First-principles data

Formula & System & Method & Remark & Bader effective charge of titanium in the ground state [e] & Ti Bader charge (core-hole state, incl. hole charge) [e] \\
\hline
pristine TiN(100) & surface Ti atom (bonded to H and 5 N; 0.1 Å below the adsorbate-free surface's top heavy atom; one of 2 alike) beside intact adsorbed trisilylamine, coverage 0.86 per nm² & r2SCAN on r2SCAN+rVV10 geometries & at best metastable, as a reacted form is lower & 1.83 & 1.45 \\